Computed values

| Compound | Space group | Theory | Remark | ΔHf [eV atom⁻¹] | measured |
|---|---|---|---|---|---|
| B5P3Sb2 | R3m | r2SCAN+SOC | - | 0.00 | - |
| Cr3N2 | R-3m | DFT-LDA | - | -0.88 | - |
| NiAs-type magnesium selenide | P63/mmc | DFT-LDA | - | -1.29 | MgSe (phase not stated): formation enthalpy -272.9 kJ/mol |
| InAuTi | F-43m | GGA-PBEsol | - | -0.32 | - |
| InSc2N3 | Cmcm | r2SCAN+SOC | doubtful: it includes the strain energy of another functional's geometry | -1.40 | - |
| BaSrAuAs | F-43m | r2SCAN meta-GGA | - | -1.12 | - |
| Mn3Mg3Se4Te2 | P3m1 | r2SCAN+rVV10 | not the ground state | -1.02 | - |
| RuLiZn2 | P4/mmm | MACE-MPA-0 (machine-learned potential) | - | -0.20 | - |